First-principles data

Compound; Space group; System; Theory; Unit-cell edge length a [Å]; Lattice parameter b [Å]; Unit cell dimension c [Å]; Average of the 4 shortest interatomic distances from the doping site [Å]; Volume change per atom [%]
Cd1 S2 Se4 Zn5; P1; In_Zn (site 5 of 5), 1 out of 10; r²SCAN; 4.075; 6.971; 10.63; 2.669; 3.450